DFT results

Y,P-codoped polar orthorhombic HfO2 (Pca2₁) with 3.12% Y and 3.12% P on the cation sites, stress-free, single Hf30YPO64 special quasirandom structure, collective polarization reversal through the nonpolar tetragonal intermediate / HSE06 on r2SCAN+rVV10 geometries (remark: not checked against measurements; probably an upper bound) / polarisation switching barrier: 27.6 meV per formula unit
pristine Ir(111) surface, reaction MoCl5 → MoCl4* + Cl* (dissociative adsorption), slab model with a 1.02 nm² lateral cell / transition-state theory on RPBE//r2SCAN+rVV10 (remark: r2SCAN+rVV10 missed its lab check on barriers) / log10 of the surface reaction rate constant in s⁻¹, starting from the adsorbed state, at 100 °C: 10.9 / log10 of the surface reaction rate constant in s⁻¹, starting from the adsorbed state, at 200 °C: 11.3 / log10 of the surface reaction rate constant in s⁻¹, starting from the adsorbed state, at 300 °C: 11.6 / log10 of the surface reaction rate constant in s⁻¹, starting from the adsorbed state, at 400 °C: 11.8
Y–Ge co-doped polar o-phase HfO2 (Pca2_1) with Y on 12.5% and Ge on 6.25% of cation sites, compensated by vacancies on 3.12% of O sites, no applied stress, one SQS realization with cell contents Hf26Y4Ge2O62 / r2SCAN+rVV10 / density: 9.439 g/cm^3 / effective polar phonon frequency ω_eff: 285 cm-1
adsorbate-free TiN(100), reaction WF5* → WF4* + F* (further dissociation; following WF6 → WF5* + F*; the grafted W is bonded to one N of the surface), slab model with a 1.16 nm² lateral cell / transition-state theory on r2SCAN+rVV10 (remark: not checked against measurements; its electronic state is in doubt) / log k (base 10, s⁻¹), 100 °C: -5.0 / log k (base 10, s⁻¹), 200 °C: -1.3 / log k (base 10, s⁻¹), 300 °C: 1.2 / log k (base 10, s⁻¹), 400 °C: 2.9